r²SCAN+U+rVV10 gives Rb₂CrSnBr₆ (space group I4/mmm) a mean Bader atomic volume of rubidium of 32.0 Å³, a mean Bader atomic volume of chromium of 12.0 Å³, a mean Bader atomic volume of tin of 21.2 Å³ and a mean Bader atomic volume of bromine of 39.2 Å³.
r²SCAN+rVV10 gives Ba3AuI2 (space group C2/m) a mean Bader atomic volume of barium of 31.8 Å³, a mean Bader atomic volume of gold of 50.0 Å³ and a mean Bader atomic volume of iodine of 53.5 Å³.
DFT-r2SCAN predicts that Mg₄SnBi (space group C2/c) has a mean Bader atomic volume of magnesium of 9.5 Å³, a mean Bader atomic volume of tin of 59.4 Å³ and a mean Bader atomic volume of bismuth of 57.9 Å³.
DFT-r2SCAN predicts that Zn2In2O5 (space group R3m) has a mean Bader atomic volume of zinc of 11.0 Å³, a mean Bader atomic volume of indium of 12.5 Å³ and a mean Bader atomic volume of oxygen of 13.8 Å³.
r²SCAN+rVV10 gives Ba₂SnBi₃ (space group Pnma) a mean Bader atomic volume of barium of 30.3 Å³, a mean Bader atomic volume of tin of 30.7 Å³ and a mean Bader atomic volume of bismuth of 43.5 Å³.
DFT-r2SCAN predicts that Sc₂GaBi (space group Cmcm) has a mean Bader atomic volume of scandium of 12.9 Å³, a mean Bader atomic volume of gallium of 28.8 Å³ and a mean Bader atomic volume of bismuth of 39.8 Å³.
DFT-r2SCAN predicts that V₁₁Cr (space group Cmmm) has a mean Bader atomic volume of vanadium of 13.1 Å³ and a mean Bader atomic volume of chromium of 15.0 Å³.
DFT-r2SCAN predicts that trimanganese carbide (space group P6₃22) has a mean Bader atomic volume of manganese of 12.1 Å³ and a mean Bader atomic volume of carbon of 10.5 Å³.
DFT-r2SCAN gives TiNb₃Al₄ (space group Pmn2₁) a mean Bader atomic volume of titanium of 12.0 Å³, a mean Bader atomic volume of niobium of 19.6 Å³ and a mean Bader atomic volume of aluminum of 15.4 Å³.
DFT-r2SCAN predicts that Rb2LiIrF6 (space group Fm-3m) has a mean Bader atomic volume of rubidium of 21.7 Å³, a mean Bader atomic volume of lithium of 3.2 Å³, a mean Bader atomic volume of iridium of 13.3 Å³ and a mean Bader atomic volume of fluorine of 13.4 Å³.
r²SCAN+rVV10 predicts that TlGa₃Cl₈ (space group C2/m) has a mean Bader atomic volume of thallium of 33.0 Å³, a mean Bader atomic volume of gallium of 15.7 Å³ and a mean Bader atomic volume of chlorine of 31.8 Å³.
r²SCAN+U predicts that Sr₃YbMn₂O₈ (space group Amm2) has a mean Bader atomic volume of strontium of 15.6 Å³, a mean Bader atomic volume of ytterbium of 13.8 Å³, a mean Bader atomic volume of manganese of 6.7 Å³ and a mean Bader atomic volume of oxygen of 12.9 Å³.
r²SCAN+rVV10 predicts that Y₄As₂TeSe (space group P2/m) has a mean Bader atomic volume of yttrium of 16.1 Å³, a mean Bader atomic volume of arsenic of 33.4 Å³, a mean Bader atomic volume of tellurium of 38.7 Å³ and a mean Bader atomic volume of selenium of 33.7 Å³.
r²SCAN+U gives Li2Fe(AsO4)(CO3) (space group P21/m) a mean Bader atomic volume of lithium of 3.6 Å³, a mean Bader atomic volume of iron of 7.9 Å³, a mean Bader atomic volume of carbon of 3.5 Å³, a mean Bader atomic volume of arsenic of 7.5 Å³ and a mean Bader atomic volume of oxygen of 16.2 Å³.
DFT-r2SCAN predicts that Sr₆Pd₃Pt (space group P2₁/m) has a mean Bader atomic volume of strontium of 25.9 Å³, a mean Bader atomic volume of palladium of 43.5 Å³ and a mean Bader atomic volume of platinum of 42.9 Å³.
DFT-r2SCAN gives Ti₃Ir₂In₃ (space group P-62m) a mean Bader atomic volume of titanium of 10.4 Å³, a mean Bader atomic volume of iridium of 23.2 Å³ and a mean Bader atomic volume of indium of 21.2 Å³.